Relaxed structures from a DFT study of these cases:
- C on O's site with added H near the interface of amorphous SiO2 on amorphous InGaZnO4 (model 2)
- C on O's site near the interface of amorphous SiO2 on amorphous InGaZnO4 (model 2)

They can include metastable forms and reference structures, such as a clean host or a free molecule. Learned potentials proposed many of the starting structures, and made any amorphous part.

A periodic cell (CGa20HIn20O149Si35Zn20, charge +3), relaxed in r2SCAN:
246
Lattice="11 0 0 0 11 0 0 0 26.7144" pbc="T T T"
Zn 8.835 1.036 0.02
O 6.834 1.278 0.027
O 1.206 6.943 0.026
O 3.574 9 0.225
In 10.913 9.107 0.244
Zn 10.621 3.226 0.259
O 7.253 3.759 0.404
Zn 5.633 10.959 0.577
O 6.601 6.778 0.79
O 6.667 9.376 0.909
O 9.538 10.54 0.998
Ga 2.526 10.44 1.053
Zn 0.255 5.794 1.341
Zn 2.626 7.58 1.43
O 9.428 2.289 1.505
Zn 2.247 2.537 1.568
O 4.167 0.158 1.714
O 0.772 3.937 1.687
O 3.824 6.145 1.739
O 1.393 9.108 1.834
O 1.513 0.788 1.947
O 9.139 5.503 1.869
O 9.91 8.203 2.181
Zn 10.447 0.827 2.349
In 8.204 9.617 2.42
In 8.343 3.576 2.619
In 5.484 6.997 2.59
O 1.275 6.595 2.877
O 5.591 4.547 3.043
C 6.233 3.521 3.121
Ga 9.065 6.824 3.186
H 5.662 2.57 3.348
O 2.797 3.238 3.29
O 4.063 8.594 3.335
Ga 4.657 10.321 3.33
In 2.948 5.32 3.439
O 7.382 7.657 3.406
Ga 0.507 8.254 3.479
O 8.863 0.148 3.638
O 6.443 10.338 3.729
In 0.492 3.598 3.788
Zn 1.777 0.398 3.879
O 0.284 1.612 4.117
O 9.53 4.064 4.295
O 3.631 0.392 4.452
O 4.502 6.365 4.472
O 0.627 9.87 4.518
Zn 3.931 2.322 4.634
O 10.188 7.256 4.574
Ga 7.447 0.319 5.08
Zn 10.179 0.323 5.091
Zn 6.779 8.526 5.134
O 1.462 4.853 5.246
Ga 3.67 7.916 5.223
O 1.852 7.857 5.514
O 4.169 3.925 5.673
O 5.965 1.254 5.904
O 8.717 1.451 5.908
Ga 5.272 5.406 5.939
O 4.934 9.098 5.939
O 8.089 9.675 5.985
In 0.213 6.444 6.216
O 6.543 6.903 6.25
In 9.207 3.464 6.331
O 6.854 4.388 6.315
O 2.525 1.949 6.372
Ga 1.062 9.489 6.376
In 4.289 0.11 6.542
Ga 2.462 3.825 6.456
O 10.975 0.1 6.896
O 9.487 5.431 6.973
O 4.041 6.547 6.991
Zn 6.367 2.695 7.252
O 0.123 3.14 7.338
Ga 7.716 5.892 7.286
O 2.586 10.048 7.26
Ga 1.032 1.494 7.423
O 10.807 8.429 7.367
Ga 8.953 8.965 7.494
Zn 5.451 7.893 7.559
Zn 8.981 0.848 7.795
O 8.206 2.618 8.144
O 2.645 4.238 8.222
O 1.04 6.214 8.197
O 8.209 7.504 8.314
Ga 2.98 6.142 8.462
O 4.484 0.672 8.568
O 8.564 10.258 8.739
Zn 3.441 2.531 8.88
O 5.466 3.137 8.92
Zn 0.426 4.426 8.871
O 7.27 5.297 9.034
O 1.764 1.432 9.098
O 5.361 8.88 9.09
Ga 0.639 7.931 9.199
In 3.447 9.851 9.206
O 2.578 7.816 9.474
O 4.312 5.922 9.786
Ga 8.773 6.255 9.784
O 9.997 1.53 9.921
Ga 8.669 2.877 9.904
Ga 5.725 4.707 9.893
O 0.579 9.683 9.987
O 9.593 4.493 10.189
O 10.318 7.228 10.231
Zn 9.838 10.528 10.203
In 5.408 1.42 10.394
In 6.918 8.897 10.443
Ga 0.712 1.936 10.496
O 3.809 2.688 10.831
O 1.076 3.776 10.785
O 7.428 2.185 11.105
O 3.467 10.645 11.101
Ga 3.794 7.095 11.192
O 7.887 7.107 11.18
O 6.085 10.683 11.304
O 8.671 9.728 11.564
Ga 2.781 3.893 11.651
O 5.964 4.753 11.714
In 1.568 10.107 11.774
O 5.377 7.934 11.902
Zn 10.602 4.662 11.961
O 0.814 1.078 12.088
O 3.048 5.661 12.211
In 9.659 7.937 12.287
O 2.75 8.257 12.259
In 7.551 0.363 12.566
Zn 6.948 3.406 12.688
O 10.83 6.312 12.817
In 6.731 6.387 12.81
In 4.376 9.695 12.8
Zn 1.512 7.033 13.172
O 0.323 9.06 13.281
O 2.559 3.391 13.397
O 6.158 1.891 13.499
O 8.11 4.748 13.522
O 10.357 3.481 13.605
O 9.037 0.742 13.823
O 8.191 7.563 13.841
O 2.452 10.479 13.806
In 0.925 2.081 13.897
O 5.702 10.517 14.141
In 3.46 5.02 14.281
O 5.269 6.19 14.382
Si 1.144 9.837 14.495
Si 9.191 4.111 14.586
Si 5.62 1.022 14.777
O 0.181 0.056 14.995
O 2.178 6.476 15.051
Si 9.537 10.989 15.137
O 4.141 1.478 15.251
O 8.94 9.514 15.294
O 8.315 3.021 15.401
Si 8.169 8.11 15.368
O 4.024 8.215 15.587
O 1.631 2.441 15.728
Si 5.292 7.204 15.69
O 1.43 8.877 15.744
O 9.848 5.036 15.756
O 6.595 8.117 15.775
O 6.616 1.166 16.049
Si 2.523 7.733 16.042
Si 3.146 2.357 16.164
O 3.862 3.929 16.151
O 9.209 0.79 16.486
Si 8.011 1.867 16.487
O 8.891 7.27 16.519
O 5.071 6.181 16.923
Si 9.374 5.847 17.089
Si 4.631 4.709 17.418
O 2.538 7.469 17.615
O 3.135 1.879 17.692
O 5.892 3.842 17.843
O 8.166 5.093 17.858
O 8.012 2.44 17.986
O 10.51 6.138 18.196
O 0.714 0.729 18.475
Si 7.383 3.83 18.482
O 3.597 4.811 18.626
Si 1.998 1.713 18.827
Si 2.542 7.893 19.179
O 1.387 3.142 19.271
O 2.938 9.437 19.422
O 9.836 9.72 19.355
Si 10.828 0.001 19.637
Si 10.833 6.518 19.742
O 1.095 7.517 19.765
O 2.868 1.036 20.025
O 3.61 7.026 20.005
O 7.358 3.829 20.088
Si 3.769 5.435 20.12
O 9.88 1.072 20.433
O 0.123 5.121 20.528
O 9.684 7.368 20.527
Si 2.538 10.543 20.545
Si 1.256 3.968 20.653
O 5.245 5.233 20.662
Si 9.287 8.929 20.705
O 0.941 10.469 20.705
O 2.656 4.704 21.028
O 7.704 8.961 21.12
Si 6.473 4.436 21.292
O 0.964 2.866 21.803
Si 9.377 0.529 21.88
O 9.818 9.921 21.948
O 3.213 10.317 21.975
O 7.761 0.454 22.071
O 7.363 5.493 22.105
O 5.841 3.256 22.204
Si 7.259 9.918 22.376
O 5.674 9.76 22.494
O 10.03 1.483 23.008
Si 4.38 10.532 23.039
Si 0.456 2.231 23.172
O 4.795 1.066 23.301
O 9.556 4.883 23.382
Si 8.216 5.819 23.415
Si 5.245 2.589 23.519
O 8.871 7.313 23.454
O 1.43 1.162 23.946
O 7.855 9.619 23.891
O 3.892 3.315 24.127
O 0.453 3.43 24.273
O 0.88 5.988 24.318
Si 10.733 4.852 24.451
Si 8.883 8.532 24.506
O 3.881 9.901 24.457
O 6.385 2.736 24.676
O 7.352 5.562 24.733
O 3.108 7.333 24.93
O 10.307 9.021 25.031
Si 1.996 6.285 25.449
Si 3.98 8.612 25.414
Si 1.196 1.095 25.549
O 5.562 8.222 25.463
Si 3.403 3.429 25.65
O 2.691 4.859 25.911
O 8.186 7.97 25.941
O 10.709 1.551 26.011
O 10.149 4.887 26.015
O 2.317 2.251 26.199
O 1.53 10.648 26.187
Si 6.29 2.78 26.285
O 4.69 3.08 26.633
In 8.134 5.553 26.588
Si 6.694 8.109 26.583

A periodic cell (CGa20HIn20O149Si35Zn20, charge +3), relaxed in r2SCAN:
246
Lattice="11 0 0 0 11 0 0 0 26.7144" pbc="T T T"
O 6.77 1.272 0.139
Zn 8.768 1.076 0.163
Zn 10.581 3.272 0.234
O 3.549 8.952 0.184
In 10.915 9.038 0.188
O 7.26 3.772 0.348
O 6.726 6.769 0.704
O 6.756 9.378 0.91
Zn 5.673 10.955 0.868
Ga 2.539 10.351 1.073
O 9.658 10.607 1.073
Zn 0.249 5.819 1.272
Zn 2.305 2.62 1.441
Zn 2.679 7.536 1.383
O 9.451 2.343 1.523
O 0.815 3.943 1.635
O 3.991 6.166 1.731
O 9.761 7.983 1.722
O 9.204 5.383 1.845
O 1.321 9.089 1.795
O 1.729 0.83 1.943
Zn 10.739 0.948 2.034
O 4.223 10.733 1.99
H 5.598 3.034 2.165
In 8.38 9.465 2.304
In 5.825 6.504 2.559
In 8.259 3.6 2.724
C 6.368 2.523 2.787
O 1.346 6.537 2.789
Ga 9.207 6.797 3.067
O 2.888 3.269 3.162
In 2.981 5.353 3.376
O 7.508 7.69 3.366
O 5.934 1.648 3.555
O 6.662 4.925 3.578
O 3.05 8.549 3.65
In 0.507 3.592 3.724
Ga 1.036 8.213 3.702
Ga 4.231 9.95 3.664
O 8.257 10.822 3.817
Zn 1.717 0.45 3.926
O 0.15 1.568 3.94
Zn 4.157 2.272 4.228
O 9.588 4.023 4.336
O 10.326 7.271 4.427
O 3.523 0.428 4.547
O 4.509 6.319 4.466
O 0.585 9.911 4.589
Zn 10.058 0.227 4.883
O 5.139 9.148 5.085
O 1.575 4.786 5.19
Ga 5.832 5.035 5.249
Zn 6.922 8.225 5.159
Ga 3.628 7.773 5.375
Ga 7.407 0.164 5.45
O 4.459 3.755 5.477
O 1.681 7.78 5.607
O 8.807 1.294 5.949
O 6.006 1.027 6.24
In 0.176 6.396 6.202
O 6.519 6.626 6.245
O 7.974 9.48 6.167
In 9.207 3.368 6.316
Ga 2.787 3.858 6.292
O 7.12 4.127 6.345
O 2.536 2.006 6.438
Ga 1.004 9.521 6.458
In 4.065 0.395 6.615
O 0.037 0.156 6.933
O 9.539 5.386 7.041
O 3.896 7.047 7.064
O 2.692 9.898 7.182
Ga 7.74 5.712 7.329
Zn 6.432 2.576 7.407
O 0.03 3.156 7.43
Ga 1.019 1.61 7.456
O 10.763 8.437 7.457
Ga 8.916 8.883 7.644
Zn 5.624 7.52 7.785
Zn 9.212 0.782 7.879
O 2.897 4.352 8.027
O 8.263 2.484 8.197
O 1.026 6.202 8.248
O 8.092 7.403 8.339
Ga 2.96 6.216 8.421
O 4.38 0.673 8.653
O 8.58 10.22 8.841
Zn 3.402 2.655 8.918
Zn 0.203 4.509 8.869
O 5.461 3.08 8.991
O 5.485 8.893 9.004
O 1.762 1.527 9.123
O 7.245 5.193 9.074
Ga 0.608 7.916 9.249
In 3.543 9.753 9.175
O 2.556 7.816 9.578
O 4.382 6.016 9.709
Ga 8.701 6.226 9.836
Ga 5.664 4.669 9.936
O 9.995 1.504 10.014
Ga 8.637 2.826 9.952
O 0.56 9.665 10.043
O 9.545 4.474 10.225
O 10.248 7.221 10.236
Zn 9.841 10.517 10.311
In 5.283 1.378 10.473
Ga 0.706 1.977 10.529
In 6.924 8.936 10.486
O 1.042 3.826 10.781
O 3.785 2.78 10.861
O 3.513 10.615 11.083
O 7.391 2.183 11.157
Ga 3.769 7.118 11.183
O 7.854 7.114 11.213
O 6.08 10.689 11.36
O 8.652 9.728 11.646
Ga 2.71 3.934 11.688
O 5.912 4.769 11.751
In 1.607 10.127 11.777
O 5.362 7.95 11.893
Zn 10.582 4.675 11.983
O 0.874 1.109 12.11
O 3.046 5.691 12.2
In 9.645 7.94 12.322
O 2.763 8.279 12.31
In 7.546 0.406 12.598
Zn 6.913 3.419 12.706
O 10.834 6.328 12.823
In 6.701 6.401 12.831
In 4.382 9.688 12.841
Zn 1.501 7.075 13.199
O 0.329 9.075 13.294
O 2.511 3.445 13.432
O 6.134 1.901 13.527
O 8.093 4.758 13.519
O 10.339 3.489 13.611
O 9.056 0.78 13.83
O 2.456 10.503 13.82
In 0.905 2.095 13.931
O 8.176 7.557 13.868
O 5.692 10.524 14.185
In 3.458 5.055 14.293
O 5.261 6.22 14.409
Si 1.148 9.857 14.505
Si 9.171 4.123 14.586
Si 5.605 1.032 14.808
O 0.181 0.072 15.009
Si 9.536 0.011 15.143
O 2.175 6.505 15.062
O 4.124 1.496 15.261
O 8.923 9.54 15.276
O 8.3 3.034 15.404
Si 8.169 8.129 15.386
O 4.026 8.24 15.614
O 9.835 5.06 15.741
Si 5.291 7.226 15.724
O 1.619 2.457 15.758
O 6.601 8.127 15.816
O 1.435 8.905 15.761
O 6.603 1.186 16.077
Si 2.523 7.756 16.06
Si 3.139 2.38 16.179
O 3.856 3.951 16.159
O 9.2 0.804 16.493
Si 8.005 1.884 16.498
O 8.926 7.31 16.529
O 5.062 6.199 16.95
Si 9.384 5.87 17.081
Si 4.629 4.72 17.432
O 2.535 7.466 17.626
O 3.152 1.898 17.704
O 5.9 3.858 17.836
O 8.161 5.13 17.838
O 8.028 2.471 17.99
O 10.534 6.127 18.18
O 0.728 0.732 18.446
Si 7.393 3.863 18.473
O 3.605 4.803 18.647
Si 2.003 1.717 18.825
Si 2.548 7.885 19.193
O 1.385 3.143 19.265
O 9.84 9.723 19.3
O 2.944 9.429 19.424
Si 10.829 0.003 19.597
Si 10.837 6.511 19.731
O 1.103 7.503 19.778
O 2.864 1.033 20.023
O 3.62 7.017 20.016
O 7.38 3.874 20.075
Si 3.766 5.425 20.144
O 9.881 1.078 20.385
O 0.108 5.112 20.521
O 9.675 7.371 20.481
Si 2.527 10.539 20.538
Si 1.243 3.961 20.65
Si 9.278 8.932 20.646
O 5.23 5.207 20.708
O 0.93 10.464 20.673
O 2.637 4.703 21.038
O 7.691 8.967 21.036
Si 6.507 4.458 21.298
Si 9.356 0.534 21.825
O 0.951 2.848 21.789
O 9.797 9.926 21.89
O 7.736 0.462 21.977
O 3.18 10.311 21.976
O 7.392 5.546 22.073
O 5.952 3.25 22.22
Si 7.24 9.924 22.29
O 5.656 9.746 22.412
O 10 1.475 22.97
Si 4.382 10.519 23.002
O 4.813 1.054 23.23
Si 0.433 2.206 23.152
O 9.608 4.921 23.315
Si 8.271 5.863 23.37
O 8.928 7.355 23.398
Si 5.305 2.554 23.494
O 7.846 9.643 23.797
O 1.394 1.131 23.929
O 3.957 3.311 24.074
O 0.946 5.971 24.244
O 0.438 3.407 24.251
Si 10.777 4.861 24.39
Si 8.902 8.595 24.431
O 3.909 9.899 24.43
O 6.413 2.633 24.688
O 7.428 5.578 24.694
O 3.17 7.32 24.855
O 10.313 9.125 24.968
Si 2.055 6.28 25.379
Si 4.009 8.607 25.38
Si 1.214 1.083 25.541
O 5.588 8.241 25.468
Si 3.437 3.425 25.583
O 8.21 8.041 25.848
O 2.742 4.856 25.853
O 10.21 4.926 25.958
O 10.756 1.549 26.079
O 2.354 2.255 26.127
O 1.576 10.654 26.195
Si 6.292 2.765 26.288
In 8.213 5.532 26.55
Si 6.755 8.138 26.549
O 4.692 3.088 26.606
O 1.278 6.926 26.678

A periodic cell (CGa20HIn20O149Si35Zn20, charge +2, net moment 1 μB), relaxed in r2SCAN:
246
Lattice="11 0 0 0 11 0 0 0 26.7144" pbc="T T T"
O 6.899 1.272 0.008
Zn 8.91 1.079 0.069
O 1.266 6.973 0.065
O 3.586 9.041 0.198
In 10.972 9.092 0.257
Zn 10.727 3.27 0.392
O 7.354 3.725 0.359
Zn 5.673 10.967 0.569
O 6.637 6.78 0.793
O 6.735 9.404 0.865
O 9.598 10.547 1.001
Ga 2.552 10.475 1.073
Zn 0.29 5.849 1.379
Zn 2.777 7.662 1.538
O 9.521 2.312 1.593
O 4.194 0.233 1.665
Zn 2.418 2.525 1.689
O 3.86 6.063 1.705
O 0.927 3.99 1.808
O 1.425 9.143 1.85
O 9.188 5.469 1.894
O 1.548 0.828 1.993
H 5.494 3.676 2.167
O 9.944 8.192 2.181
Zn 10.528 0.792 2.372
In 8.238 9.611 2.408
In 5.499 6.943 2.608
In 8.228 3.452 2.654
O 1.3 6.65 2.894
O 4.167 8.577 3.013
C 6.132 3.739 3.054
Ga 9.063 6.811 3.184
O 3.175 3.221 3.292
Ga 4.678 10.283 3.267
In 2.886 5.296 3.365
O 7.416 7.704 3.385
Ga 0.522 8.285 3.502
O 8.909 0.141 3.632
O 6.134 4.986 3.588
O 6.47 10.355 3.689
In 0.37 3.633 3.825
Zn 1.886 0.542 3.961
O 0.335 1.654 4.182
Zn 4.689 2.395 4.344
O 9.426 4.045 4.315
O 3.746 0.454 4.369
O 4.298 6.389 4.528
O 0.666 9.917 4.525
O 10.19 7.233 4.576
Ga 7.455 0.318 5.04
Zn 10.204 0.346 5.093
Zn 6.698 8.55 5.074
O 1.528 4.765 5.22
Ga 5.581 5.27 5.467
O 1.738 7.835 5.543
Ga 3.572 7.756 5.582
O 5.938 1.314 5.787
O 4.448 3.819 5.757
O 8.706 1.416 5.915
O 4.876 9.087 5.861
O 8.014 9.663 5.988
O 6.525 6.817 6.14
In 0.2 6.417 6.227
Ga 2.692 3.735 6.305
O 7.047 4.317 6.297
In 4.195 0.17 6.45
O 2.527 1.879 6.414
In 9.116 3.454 6.357
Ga 1.002 9.491 6.388
O 10.95 0.089 6.922
O 9.507 5.431 7.037
O 3.955 6.721 7.106
Zn 6.286 2.721 7.226
O 2.58 9.971 7.227
Ga 7.711 5.885 7.267
Ga 0.993 1.513 7.418
O 10.983 3.074 7.389
O 10.75 8.423 7.392
Zn 5.535 7.841 7.529
Ga 8.9 8.957 7.48
Zn 8.935 0.823 7.794
O 2.619 4.218 8.09
O 8.115 2.554 8.176
O 1.02 6.219 8.231
O 8.106 7.508 8.282
O 4.466 0.649 8.508
Ga 2.935 6.122 8.475
Zn 3.386 2.526 8.848
Zn 0.505 4.371 8.77
O 8.513 10.232 8.753
O 5.41 3.122 8.912
O 7.196 5.303 9.005
O 5.376 8.851 9.049
O 1.714 1.434 9.103
In 3.475 9.804 9.146
Ga 0.589 7.917 9.215
O 2.541 7.811 9.562
O 4.215 5.85 9.821
Ga 8.707 6.213 9.786
Ga 8.605 2.848 9.915
Ga 5.669 4.69 9.879
O 9.941 1.518 9.972
O 0.513 9.657 10.009
O 10.241 7.208 10.212
Zn 9.796 10.528 10.203
O 9.453 4.471 10.279
In 5.343 1.393 10.358
In 6.907 8.904 10.412
Ga 0.661 1.951 10.491
O 1.034 3.802 10.74
O 3.751 2.681 10.81
O 3.451 10.625 11.044
O 7.355 2.154 11.113
Ga 3.718 7.112 11.175
O 7.841 7.108 11.169
O 6.04 10.669 11.302
Ga 2.741 3.91 11.622
O 8.629 9.726 11.57
O 5.932 4.744 11.703
In 1.557 10.117 11.744
Zn 10.54 4.669 11.943
O 5.328 7.922 11.871
O 0.803 1.09 12.079
O 2.985 5.675 12.215
In 9.626 7.936 12.263
O 2.726 8.278 12.306
In 7.515 0.374 12.546
Zn 6.915 3.403 12.676
O 10.797 6.316 12.809
In 6.688 6.388 12.785
In 4.365 9.701 12.764
Zn 1.472 7.044 13.172
O 0.292 9.075 13.266
O 2.539 3.393 13.374
O 6.139 1.894 13.516
O 8.071 4.738 13.536
O 10.334 3.477 13.603
O 8.99 0.733 13.825
O 8.163 7.548 13.829
O 2.42 10.519 13.784
In 0.914 2.082 13.887
O 5.662 10.515 14.142
In 3.428 5.027 14.26
O 5.244 6.189 14.375
Si 1.121 9.854 14.468
Si 9.166 4.101 14.583
Si 5.597 1.018 14.779
O 0.153 0.064 14.988
O 2.152 6.478 15.051
Si 9.509 10.979 15.128
O 4.12 1.486 15.25
O 8.934 9.495 15.285
O 8.305 3.009 15.415
Si 8.154 8.096 15.354
O 4.011 8.217 15.58
O 1.615 2.459 15.721
Si 5.276 7.205 15.678
O 1.424 8.894 15.718
O 9.835 5.027 15.753
O 6.581 8.115 15.768
Si 2.506 7.743 16.023
O 6.588 1.157 16.059
O 3.845 3.945 16.147
Si 3.129 2.373 16.157
O 9.178 0.765 16.487
Si 7.989 1.851 16.49
O 8.873 7.258 16.511
O 5.066 6.188 16.921
Si 9.368 5.84 17.084
Si 4.63 4.714 17.409
O 2.521 7.475 17.597
O 3.133 1.897 17.685
O 5.893 3.843 17.82
O 8.171 5.081 17.863
O 7.996 2.424 17.992
O 10.505 6.139 18.193
O 0.724 0.749 18.481
Si 7.376 3.822 18.478
O 3.624 4.814 18.64
Si 2.011 1.728 18.831
Si 2.544 7.901 19.158
O 1.41 3.157 19.283
O 2.941 9.447 19.389
O 9.859 9.733 19.362
Si 10.847 0.015 19.646
Si 10.843 6.52 19.738
O 1.104 7.521 19.755
O 2.893 1.042 20.015
O 3.623 7.044 19.982
O 7.343 3.832 20.084
Si 3.795 5.457 20.126
O 9.908 1.083 20.45
O 0.143 5.128 20.529
O 9.7 7.377 20.525
Si 2.564 10.546 20.528
Si 1.282 3.981 20.668
O 5.272 5.284 20.684
Si 9.316 8.939 20.713
O 0.97 10.479 20.702
O 2.68 4.729 21.035
O 7.736 8.98 21.128
Si 6.482 4.444 21.304
O 1.004 2.87 21.812
Si 9.42 0.537 21.904
O 3.257 10.3 21.943
O 9.858 9.927 21.954
O 7.806 0.465 22.097
O 7.407 5.452 22.139
O 5.817 3.264 22.186
Si 7.3 9.927 22.396
O 5.715 9.774 22.497
O 10.083 1.492 23.025
Si 4.405 10.531 23.026
Si 0.509 2.246 23.196
O 4.794 1.072 23.273
O 9.609 4.885 23.428
Si 8.258 5.803 23.45
Si 5.251 2.589 23.514
O 8.89 7.308 23.453
O 7.901 9.616 23.899
O 1.471 1.181 23.983
O 3.914 3.319 24.142
O 0.526 3.454 24.277
O 0.918 6.01 24.36
O 3.903 9.896 24.431
Si 10.79 4.859 24.498
Si 8.922 8.519 24.519
O 6.418 2.715 24.643
O 7.408 5.548 24.773
O 3.148 7.337 24.929
O 10.349 8.998 25.04
Si 4.01 8.623 25.412
Si 2.04 6.308 25.492
O 5.592 8.229 25.463
Si 1.24 1.145 25.594
Si 3.45 3.446 25.677
O 2.735 4.873 25.927
O 8.22 7.954 25.939
O 10.762 1.635 26.055
O 10.224 4.88 26.064
O 2.375 2.276 26.241
O 1.544 10.688 26.216
Si 6.358 2.769 26.256
O 4.767 3.102 26.618
In 8.197 5.557 26.638
Si 6.727 8.109 26.584

A periodic cell (CGa20HIn20O149Si35Zn20, charge +1), relaxed in r2SCAN:
246
Lattice="11 0 0 0 11 0 0 0 26.7144" pbc="T T T"
Zn 9.114 0.998 0.119
O 7.01 1.227 0.121
In 0.057 8.945 0.113
O 7.521 3.659 0.183
O 3.63 9.033 0.191
Zn 10.718 3.465 0.504
O 6.667 6.721 0.689
Zn 5.906 10.907 0.867
O 6.877 9.276 1.002
O 9.806 10.461 1.04
Ga 2.627 10.539 1.105
Zn 2.726 7.544 1.266
O 9.832 7.746 1.391
O 9.665 2.233 1.66
Zn 2.209 2.675 1.704
O 3.952 6.123 1.726
O 4.311 0.057 1.812
O 1.497 9.209 1.79
O 0.845 4.25 1.972
O 8.942 5.181 1.998
O 1.712 0.88 2.132
H 5.599 3.832 2.215
Zn 10.81 6.355 2.246
In 8.603 9.14 2.344
Zn 10.711 0.663 2.39
In 8.043 3.148 2.371
In 5.698 6.638 2.578
O 1.546 6.901 2.937
C 6.135 3.596 3.143
O 3.039 3.248 3.327
In 2.811 5.297 3.314
O 7.455 7.444 3.488
Ga 4.603 10.336 3.51
Ga 1.642 8.668 3.618
O 6.487 4.945 3.745
Ga 8.517 5.79 3.75
O 3.55 8.835 3.724
O 9.024 10.699 3.667
O 6.405 10.175 3.79
In 0.084 3.737 3.858
O 0.217 1.741 4.144
Zn 4.747 2.563 4.126
Zn 2.035 1.038 4.252
O 10.127 6.523 4.287
O 9.08 3.973 4.354
O 4.373 6.325 4.456
O 3.978 0.739 4.55
O 1.012 10.135 4.601
Ga 7.574 0.075 4.956
Zn 10.292 0.301 5.101
Zn 6.732 8.432 5.096
O 1.45 4.754 5.208
Ga 5.554 5.201 5.503
O 1.73 7.845 5.535
Ga 3.64 7.778 5.483
O 8.72 1.298 5.809
O 4.434 3.719 5.815
O 4.987 9.017 5.991
O 8.084 9.5 6.026
In 0.161 6.396 6.137
O 6.519 6.734 6.209
O 2.284 1.854 6.294
Ga 2.619 3.681 6.252
O 6.262 0.902 6.359
In 9 3.312 6.425
O 6.978 4.249 6.413
Ga 1.08 9.53 6.44
In 4.34 0.071 6.561
O 10.975 10.995 6.937
O 9.469 5.365 7.015
O 3.904 6.665 7.029
Zn 6.091 2.736 7.279
Ga 7.692 5.817 7.339
O 2.684 9.902 7.262
O 10.778 8.376 7.37
Ga 0.847 1.507 7.457
O 10.851 3.056 7.456
Ga 8.96 8.901 7.527
Zn 7.921 0.614 7.585
Zn 5.463 7.768 7.569
O 2.585 4.162 8.042
O 8.007 2.454 8.198
O 0.987 6.186 8.196
O 8.158 7.449 8.333
Ga 2.897 6.042 8.411
O 4.376 0.674 8.605
Zn 0.262 4.434 8.777
O 8.374 10.172 8.767
Zn 3.303 2.532 8.897
O 5.332 3.117 9.008
O 1.638 1.438 9.115
O 7.177 5.278 9.086
O 5.357 8.816 9.081
Ga 0.601 7.881 9.204
In 3.46 9.778 9.204
O 2.528 7.778 9.542
O 4.171 5.83 9.794
Ga 8.707 6.224 9.81
Ga 8.599 2.807 9.883
Ga 5.632 4.689 9.928
O 0.508 9.647 9.989
Zn 9.806 10.588 10.053
O 9.918 1.54 10.164
O 9.492 4.459 10.185
O 10.272 7.182 10.24
In 6.953 8.947 10.365
In 5.248 1.385 10.453
Ga 0.656 1.986 10.544
O 1.01 3.833 10.782
O 3.644 2.647 10.872
O 7.325 2.2 11.114
Ga 3.688 7.113 11.139
O 3.457 10.63 11.089
O 7.843 7.137 11.183
O 6.066 10.669 11.319
O 8.686 9.76 11.516
Ga 2.7 3.936 11.659
O 5.862 4.761 11.759
In 1.532 10.127 11.75
Zn 10.534 4.69 11.93
O 5.292 7.908 11.873
O 0.87 1.112 12.121
O 2.97 5.699 12.224
In 9.624 7.97 12.261
O 2.684 8.282 12.27
In 7.607 0.432 12.453
Zn 6.881 3.415 12.695
O 10.757 6.324 12.835
In 6.666 6.424 12.784
In 4.355 9.672 12.789
Zn 1.452 7.04 13.152
O 0.277 9.086 13.286
O 2.522 3.439 13.421
O 6.155 1.849 13.489
O 8.06 4.76 13.518
O 10.317 3.485 13.596
O 9.008 0.748 13.823
O 8.139 7.594 13.831
O 2.428 10.488 13.807
In 0.908 2.11 13.918
O 5.601 10.484 14.195
In 3.448 5.064 14.265
O 5.257 6.212 14.408
Si 1.119 9.853 14.486
Si 9.15 4.119 14.567
Si 5.595 1 14.766
O 0.16 0.071 15.005
O 2.143 6.495 15.038
Si 9.515 0 15.131
O 4.135 1.538 15.23
O 8.925 9.524 15.31
O 8.273 3.036 15.398
Si 8.147 8.124 15.36
O 4.001 8.226 15.602
O 9.829 5.033 15.739
Si 5.277 7.228 15.71
O 1.406 8.896 15.745
O 1.617 2.459 15.754
O 6.582 8.136 15.808
O 6.589 1.159 16.048
Si 2.493 7.744 16.028
Si 3.142 2.396 16.158
O 3.837 3.977 16.16
O 9.186 0.808 16.477
Si 7.979 1.873 16.477
O 8.885 7.272 16.497
O 5.066 6.212 16.953
Si 9.375 5.853 17.069
Si 4.632 4.731 17.422
O 2.511 7.436 17.595
O 3.17 1.907 17.685
O 5.902 3.86 17.805
O 8.176 5.105 17.855
O 7.996 2.447 17.98
O 10.524 6.14 18.167
O 0.746 0.762 18.444
Si 7.382 3.845 18.472
O 3.644 4.807 18.669
Si 2.035 1.729 18.819
Si 2.55 7.883 19.151
O 1.44 3.159 19.276
O 2.946 9.433 19.347
O 9.855 9.753 19.299
Si 10.854 0.024 19.596
Si 10.845 6.516 19.719
O 1.114 7.506 19.759
O 2.902 1.02 20.001
O 3.636 7.045 19.983
O 7.347 3.865 20.074
Si 3.804 5.458 20.153
O 9.939 1.102 20.412
O 0.138 5.117 20.502
O 9.691 7.391 20.465
Si 2.559 10.52 20.497
O 0.965 10.454 20.644
Si 1.285 3.978 20.663
O 5.272 5.286 20.731
Si 9.307 8.957 20.651
O 2.671 4.741 21.046
O 7.724 9.019 21.04
Si 6.514 4.467 21.323
O 1.016 2.851 21.79
Si 9.439 0.55 21.861
O 9.855 9.934 21.89
O 3.215 10.233 21.919
O 7.818 0.503 22.006
O 7.447 5.48 22.133
O 5.894 3.276 22.214
Si 7.287 9.972 22.309
O 5.701 9.824 22.399
O 10.12 1.466 23.002
Si 4.383 10.537 22.97
O 4.704 1.104 23.114
Si 0.533 2.247 23.194
O 9.699 4.975 23.36
Si 8.322 5.849 23.433
O 8.899 7.374 23.372
Si 5.277 2.549 23.491
O 7.882 9.671 23.804
O 1.511 1.225 24.014
O 4.002 3.337 24.162
O 0.54 3.47 24.24
O 1.033 5.993 24.286
Si 8.923 8.595 24.431
O 3.94 9.941 24.405
Si 10.85 4.895 24.466
O 6.449 2.477 24.616
O 7.523 5.561 24.777
O 3.29 7.362 24.828
O 10.341 9.134 24.914
Si 2.148 6.356 25.402
Si 4.073 8.671 25.391
O 5.663 8.349 25.472
Si 1.317 1.247 25.636
Si 3.568 3.508 25.704
O 8.228 8.017 25.828
O 2.883 4.956 25.916
O 10.273 4.922 26.006
O 10.863 1.763 26.134
Si 6.459 2.674 26.218
O 1.663 10.801 26.247
O 2.441 2.394 26.281
O 4.898 3.12 26.61
O 1.385 7.106 26.62
Si 6.796 8.11 26.57
In 8.338 5.599 26.664
